Simulation summary

We ran RPBE//rev-vdW-DF2 on Ni/Si-terminated NiSi(111): SiHOC(CH3)(CHC(CH3)(O))* -> acac* + SiH* (acac: acetylacetonate) and found that its Ea from the adsorbed reactant is 0.52 eV.

We ran r2SCAN+rVV10//rev-vdW-DF2 on the dissociation of Sc(CH3CH(CH2)CH3)Cl2* into ScCl2* and CH3CH(CH2)CH3* on Al/Sc-terminated Al3Sc(111) (remark: the same calculation in rev-vdW-DF2 missed its lab check; an earlier saddle may be higher) and found that its Ea from the adsorbed reactant is 0.17 eV.

We ran rev-vdW-DF2 on the H-transfer step from adsorbed SiH(CH3)2 to the W(110) surface, SiH(CH3)2* → Si(CH3)2* + H* (remark: this method missed its lab check) and found that its Ea from the adsorbed reactant is 0.14 eV.

When the reaction MoO2Cl2* → MoO2Cl* + Cl* on Mo(321) precovered with 10.8 O per nm² (1.11 nm² cell) is calculated with optB88-vdW//rev-vdW-DF2 (remark: the same calculation in rev-vdW-DF2 missed its lab check on clean surfaces' barriers; the layer rearranges into a higher form than its reference, and a lower one may exist; an adsorbed state may be short-lived; further bonds break past the saddle), the Ea from the adsorbed reactant is 0.18 eV.

When the reaction CH3CHCH* → CH2CHCH* + H* on Si-terminated PtSi(011) (axes b < a < c) is calculated with r2SCAN+rVV10//rev-vdW-DF2 (remark: the same calculation in rev-vdW-DF2 missed its lab check), the Ea from the adsorbed reactant is 0.81 eV.

We ran r2SCAN+rVV10//rev-vdW-DF2 on CH3C(O)2CC(CH)O* → CH3C(O)O* + CHC(C)O* on Ru(10-15) (remark: the same calculation in rev-vdW-DF2 missed its lab check) and found that its Ea from the adsorbed reactant is 0.72 eV.

When the reaction Al(Me-amd)* → Al* + Me-amd* on Ir(111) (Me-amd: N,N'-dimethylacetamidinate) is calculated with rev-vdW-DF2 (remark: this method missed its lab check), the Ea from the adsorbed reactant is 0.76 eV.

When CH2CHCH2(a) → CH2CCH2(a) + H(a) on the Si-terminated (111) face of NiSi2 is calculated with RPBE//rev-vdW-DF2, the Ea from the adsorbed reactant is 1.42 eV.

We ran r2SCAN+rVV10//rev-vdW-DF2 on the dissociation of adsorbed Hacac into adsorbed acac and H on Cu(111) (Hacac: acetylacetone (enol), acac: acetylacetonate) (remark: the same calculation in rev-vdW-DF2 missed its lab check) and found that its Ea from the adsorbed reactant is 0.90 eV and its ETS − E(gas-phase reactant) is 0.09 eV.

We ran r2SCAN+rVV10//rev-vdW-DF2 on the reaction Ni(tmeda)Cl2* → Ni(tmeda)Cl* + Cl* on Ni-terminated δ-Ni2Si(100) (axes b < a < c) (tmeda: tetramethylethylenediamine) (remark: the same calculation in rev-vdW-DF2 missed its lab check; may be bound too weakly, as this method favours another spin) and found that its Ea from the adsorbed reactant is 0.03 eV and its ETS − E(gas-phase reactant) is -2.29 eV.

We ran rev-vdW-DF2 on the elementary step TiHBr3* → TiBr3* + H* on the Al-terminated (110) surface of γ-TiAl (remark: this method missed its lab check) and found that its Ea from the adsorbed reactant is 0.45 eV.

We ran rev-vdW-DF2 on the reaction Cu(hfac)(vtms)* → Cu(hfac)* + vtms* on Al-terminated θ-CuAl2(001) (hfac: hexafluoroacetylacetonate, vtms: vinyltrimethylsilane, SiC5H12) (remark: this method missed its lab check; it probably has a faster way to split; only an estimate, as no saddle converged) and found that its Ea from the adsorbed reactant is 1.02 eV and its ETS − E(gas-phase reactant) is -2.33 eV.

When MoF* → Mo* + F* on Si-terminated tetragonal MoSi2(112) is calculated with RPBE//rev-vdW-DF2, the Ea from the adsorbed reactant is 0.72 eV.

When the H-transfer step from adsorbed CH2CHCHCHO to the Rh(111) surface, CH2CHCHCHO* → CH2CHCHCO* + H* is calculated with optB88-vdW//rev-vdW-DF2 (remark: the same calculation in rev-vdW-DF2 missed its lab check), the Ea from the adsorbed reactant is 0.39 eV.

When the decomposition COOH* → CO2* + H* over MnP-structured RhSi (011), Si termination, axes b < a < c is calculated with optB88-vdW//rev-vdW-DF2 (remark: the same calculation in rev-vdW-DF2 missed its lab check), the Ea from the adsorbed reactant is 0.76 eV.

We ran optB88-vdW//rev-vdW-DF2 on the cleavage of adsorbed SiH2I2 into adsorbed SiH2I and one I adatom on the Si-terminated (021) face of TiSi2 in the C49 structure (lattice constants ordered a < c < b) (remark: the same calculation in rev-vdW-DF2 missed its lab check; it probably has a faster way to split; the saddle is mainly another motion than the bond's breaking; further bonds break past the saddle) and found that its Ea from the adsorbed reactant is 0.11 eV and its ETS − E(gas-phase reactant) is -0.48 eV.